| Formula | Space group | Case | Method | Remark | Result |
|---|---|---|---|---|---|
| (0001) surface of β-Si3N4 bearing 6.0 NH2 and 6.0 NH per square nanometer | - | band of the symmetric N-H stretch of NH2 bonded to Hf (one mode per cell) at the reacting site before the step N-Hf(NH2)(NEtMe)2* + NH3 → N-Hf(NH2)2(NEtMe)* + HNEtMe (earlier: Hf(NEtMe)4 binds at N-H and loses NEtMe as HNEtMe, then NH3 replaces the grafted group's NEtMe with NH2, releasing HNEtMe), 1.5 nm² cell | rev-vdW-DF2 | - | mean bond distance of the stretching bonds 1.023 Å |
| SiH3SiHSiH3 adsorbed on Si-terminated NbSi2(10-12) precovered with 5.2 I per nm² | - | 1.53 nm² cell | rev-vdW-DF2 | the surface itself rearranges; the layer rearranges into a higher form than its reference, and a lower one may exist | shortest bond from adsorbate Si to surface Si 2.32 Å; shortest adsorbate-to-substrate Si–Nb bond distance 2.90 Å; shortest adsorbate-to-substrate H–Nb bond distance 2.01 Å; maximum Si–H bond distance in the adsorbate 1.60 Å; d_Si–Si of the adsorbed species 2.35 Å |
| thermal ALD of TiSi2 on Si/Ti-terminated C54-TiSi2(131) (axes a < b < c) from Ti(N(CH3)2)2Cl2, then SiH3Cl | - | doses: 10 Pa for 2 s then 100 Pa for 10 s, with 5 s purges | a mean-field microkinetic model on r2SCAN+rVV10//rev-vdW-DF2 (worse than guessing on published processes) | this model missed its lab check; growth from the precursor alone may be false; the model has no sink for the precursor's carbon, so any that stays limits growth; saturation is unsure, as dense layers rebuild the surface; no growth of TiSi2, with solid SiC favoured; that may be false, as this functional puts deposition too far uphill | net growth per cycle (GPC) of Si at 100 °C 0.00 atoms/nm²; net growth per cycle (GPC) of Ti at 100 °C 0.00 atoms/nm²; net growth per cycle (GPC) of Si at 200 °C 0.00 atoms/nm²; net growth per cycle (GPC) of Ti at 200 °C 0.00 atoms/nm²; net growth per cycle (GPC) of Si at 300 °C 0.00 atoms/nm²; net growth per cycle (GPC) of Ti at 300 °C 0.00 atoms/nm² |
| 4H-SiC | P63mc | S on C's site next to a vacancy of Si, 4H polytype, charge 0, spin 1, on the hexagonal site of C and the hexagonal site of Si, about Cs symmetry, nucleus: C with 3 Si at 1.82 Å, 3.33 Å from the atom with the most spin | r2SCAN on HSE06 geometries | - | atomic spin population (Voronoi partitioning) 0.440 electrons |
| rock-salt AlN co-doped with 25 at.% Be and 25 at.% Sn (cation basis) | - | stress-free, one quasi-random Al24Be12Sn12N48 cell | r2SCAN+rVV10 | not checked against measurements | a-axis length 4.213 Å |
| Si dangling bond with three Si back-bonds near the SiO2/Si0.75Ge0.25(001) interface, the Si0.75Ge0.25 strained to Si | - | 0.8 Å into the Si0.75Ge0.25 from interface 2, total charge 0, reaction: Si-H + NH3 → Si-NH2 + H2 | r2SCAN | one path at one site in one model; only H's modes are counted; not checked against measurements | zero-point energy correction to the forward activation energy, with hydrogen -0.171 eV; ZPE(TS) − ZPE(initial state), D isotope -0.121 eV; ΔZPE of the reverse barrier with hydrogen -0.029 eV; zero-point energy correction to the reverse barrier for deuterium -0.021 eV; ΔE_ZPE (reaction, H) -0.142 eV; zero-point energy contribution to ΔE of reaction, with deuterium -0.100 eV |
| silicon dangling bond (three carbon neighbors) with added oxygen near the interface between SiO2 and the polar faces of 4H-SiC (model 3) | - | 0.7 Å into the 4H-SiC from interface 1, the Si face, (0001), of 4H-SiC against SiO2 | HSE06 | one site in one model; shallow levels aren't counted; a lower structure may be missing; the passivant also bonds to other atoms; the defect moves or rebonds away from this site | equilibrium defect charge at EF − EV = 0, referenced to the 4H-SiC valence band 1 e; equilibrium defect charge with EF aligned to the bottom of the conduction band of 4H-SiC -1 e |
| a-In-Zn-O (cation ratio In:Zn = 5:1) | - | O atom (bonded to 3 In; to 4 In without the defect; 2.84 Å from the defect) at an O vacancy holding one H (charge +1; as H on metal; the missing O was bonded to 2 In and 1 Zn; nearest metals Zn at 1.9 Å, In at 2.2 Å, In at 2.6 Å, Zn at 2.7 Å and In at 3.3 Å) | r2SCAN | such values missed their lab check; a learned potential made the glass; includes a lasting rearrangement of the glass | ¹⁷O C_Q 3.31 MHz; asymmetry parameter η of the electric field gradient tensor 0.58 |
| polar o-Hf0.5Zr0.5O2 with 6.25% of the cations replaced by Li and 4.69% of the O sites left vacant as compensation | - | stress-free, one quasi-random Hf15Zr15Li2O61 cell, uniform polarization reversal through the tetragonal structure | r2SCAN | not checked against measurements; the polar phase is strongly distorted | barrier height for polarization switching 16.0 meV per formula unit; energy of the switched state referenced to the as-built state, dopants staying on the same sites 10.8 meV per formula unit; switched charge density along c divided by two (Ps) 36.9 μC/cm² |
| Cl at an interstitial site in low-density amorphous InGaZnO4, ρ = 5.24 g cm⁻³ | - | at a site where it rests at charge -1 as a chloride ion, with Cl bonded to Zn at 2.52 Å, In at 2.70 Å, In at 2.87 Å, Fermi level at the conduction band minimum, against ½Cl2 | HISS | a learned potential made the glass; not checked against measurements; one site in one model; includes a lasting rearrangement of the glass | formation energy at charge -1 -2.00 eV |
| an extra Co atom in amorphous Zr2Al2O7 | - | mean over cells' lowest sites | r2SCAN+rVV10 on r2SCAN geometries | not checked against measurements; a learned potential made the glass | (2+/3+) defect level above the top of the valence band 0.88 eV; (+/2+) defect level above the top of the valence band 2.45 eV |
| Ta2C (ditantalum carbide) | #164 | interstitial antimony (Sb_{i}) diffusion | RPBE on r2SCAN geometries | not checked against measurements | activation energy for migration within the (001) plane 3.10 eV; upper bound on the migration barrier for three-dimensional diffusion 3.77 eV; formation energy of the highest transition state for Sb migration, referenced to bulk Sb 11.47 eV; energy cost of the true interstitial over the most stable form, where it replaces a host atom on its site 1.13 eV; migration barrier for purely interstitial diffusion, without occupying a host lattice site 2.00 eV |
| Ti₁ on bare anatase TiO2(101) | - | - | PBEsol | the same calculation in r2SCAN+rVV10 missed its lab check on metal adatoms; the adatom is metastable, as it's lower once it enters or rearranges the surface | adsorption energy relative to the free atom (negative = bound) -6.334 eV |
| a-InGaZnO (In:Ga:Zn = 3:1:1) | - | In atom (bonded to 5 O; 3.22 Å from the defect) at an O vacancy with one H 3.6 Å away (charge -1; as H on metal; the missing O was bonded to 2 In and 1 Zn; the metals nearest to the vacant site are In at 1.6 Å, In at 2.1 Å, In at 2.2 Å, Zn at 2.6 Å and Zn at 3.1 Å) | HSE06 on r2SCAN geometries | such values missed their lab check, which had only other elements; a learned potential made the glass; it may ionize in a larger cell; metals trap two of the electrons, and in HSE06 such forms are almost never as stable as charge +1 | ¹¹⁵In quadrupole coupling C_Q (eQV_zz/h) -336 MHz |
| amorphous In-Ga-Zn oxide (In:Ga:Zn = 10:1:1) | - | In atom (bonded to 5 O and 1 H; to 5 O without the defect; 2.20 Å from the defect) at interstitial H (charge -1; as H on metal; nearest metals In at 1.9 Å, In at 2.2 Å, Ga at 2.9 Å, Zn at 2.9 Å and In at 3.1 Å) | LAK on r2SCAN geometries | such values missed their lab check, which had only other elements; a learned potential made the glass; usually not the lowest form at this charge | ¹¹⁵In quadrupole coupling C_Q (eQV_zz/h) -185 MHz |
| zinc-blende GaP | F-43m | Sn on P's site, charge 0, spin 1/2, about C1 symmetry, nucleus: Sn with 4 Ga at 2.52 to 2.66 Å, part of the defect and with the most spin | PBEsol on HSE06 geometries | - | atomic spin population (Voronoi partitioning) 0.214 electrons |